compound, symmetry, system, theory, remark, result
nucleophilic cleavage by F⁻ of the Si–N bond in the SiF₃-NHSiH₃ cluster model of Si3N4 in aqueous media, -, "no further explicit waters, etchant at 1 mol/L, associative path", PBE0-D3(BJ)/SMD//B3LYP-D4, "this method missed its lab check; rough, as its top isn't a saddle; with so few waters the separated reactants lie too high, so the etchant seems too reactive; ωB97M-V's Si-N barriers are far below those from measured etch rates", "Gibbs energy barrier at 25 °C (largest rise from the reactants or any minimum reached first) 218.8 kJ/mol; log10 of the Eyring rate per bond in s⁻¹ (25 °C, 1 mol/L of etchant) -25.5"
POF₃* → PF₃* + O* over Ir(111) with a PF₃ precoverage of 2.9 per nm², -, simulation cell of 1.03 nm² in the surface plane, rev-vdW-DF2, this method missed its lab check on clean surfaces' barriers, "activation barrier from the adsorbed reactant 0.05 eV; reverse activation barrier from the separately adsorbed products 0.73 eV; energy of the transition state less that on the clean surface, both relative to the gas -0.07 eV"
Mo(OH) on Si-terminated hexagonal MoSi₂(101̄1), -, -, RPBE//rev-vdW-DF2, the same calculation in rev-vdW-DF2 missed its lab check, "formation energy (against Mo(s), H2O(g) and H2(g)) -0.36 eV"
gas-phase dissociation EtCOOH → CH2C(O)OH + CH3, -, parent molecule: propionic acid, PBE0-D3(BJ)//ωB97X-D3(BJ), not checked against measurements, bond dissociation energy at 0 K 3.58 eV
gas-phase dissociative ionization e⁻ + Si(allyl)Me3 → Si(allyl)Me2 + CH3⁺ + 2 e⁻, -, -, ωB97M-V//ωB97X-D3(BJ), not checked against measurements, thermochemical threshold energy at 0 K 13.58 eV
"(Y, P) co-doped monoclinic Hf₀.₅Zr₀.₅O₂ (P21/c) with 9.38% Y and 9.38% P on the cation sites", -, "cell and ions relaxed to zero stress, single Hf₁₃Zr₁₃Y₃P₃O₆₄ SQS cell", LDA, not checked against measurements; a more distorted form of the stress-free monoclinic phase is lower, shortest edge of the pseudocubic cell 5.044 Å; middle edge of the pseudocubic cell 5.137 Å; longest edge of the pseudocubic cell 5.272 Å
hydrogenated amorphous silicon carbide (SiC:H) with 42% H (modelled as Si40C44H60), -, "reaction Si-Si + NH3 → Si-NH2 + H-Si of one molecule with one Si-Si bond, lowest found in a search over such bonds", r2SCAN+rVV10, "barely checked against measurements; the glass is a bond-switching model; probably about 0.2 eV too low, to judge by coupled cluster on molecules", transition-state energy (relative to the free gas and the empty glass) 1.43 eV
H₃O⁺-assisted hydrolytic cleavage of the Ge–O linkage of Ge(OH)₃-OSiH₃ (a molecular model of SiGe oxide) in water, -, "3 additional explicit water molecules, 1 M etchant, associative mechanism", ωB97M-V/SMD//B3LYP-D4, "this method missed its lab check; in ωB97M-V/SMD it lies below a neighboring minimum, so is no barrier from that side; probably too high, as the hydronium must stay beside the bond", "Gibbs energy of the second transition state relative to the separated reactants (H transfer, 25 °C) 50.6 kJ/mol"
clean Cu(111), -, "reaction HfCp(NMe2)3 → C11H22HfN3* + H* (by C-H scission; HfCp(NMe2)3 = (cyclopentadienyl)tris(dimethylamido)hafnium) at a full inhibitor layer of butylamine (bound by BuNH2 → C4H10N* + ½ H2; 6.1 per nm²), less one molecule per cell,, 1.48 nm² slab cell, gas phase at 10 Pa", transition-state theory on rev-vdW-DF2//r2SCAN+rVV10, "not checked against measurements; a higher saddle may lie on the way; a product has no bond to the surface, and might desorb; a surface atom is drawn up, over an unknown barrier; an unconfirmed saddle; with estimated vibrations", log10 of the reverse rate constant in s⁻¹ (250 °C) 8.8
gaseous ZrOF, -, name: fluorooxozirconium, binary-encounter-Bethe (BEB) theory on Hartree-Fock orbitals with an ωB97M-V threshold, not checked against measurements; Hartree-Fock's electronic state may differ from DFT's, peak total electron-impact ionization cross section 6.75 Å²; electron energy at the peak of the ionization cross section 84 eV
"(Mg, Zr)-codoped w-AlN with Mg on 8.33% and Zr on 8.33% of cation sites", -, "(0001) film, εxx = εyy = 0%, single SQS cell (Al₄₀Mg₄Zr₄N₄₈)", HSE06 on r2SCAN+rVV10 geometries, this method missed its lab check, calculated band gap (counting any defect levels) 3.73 eV
As₂Se₃, C2/m, F interstitial defect, r2SCAN+rVV10, -, "distance from the F atom to its nearest neighbour, As (charge +1) 1.80 Å; distance from the F atom to its nearest neighbour, As (charge -1) 1.91 Å"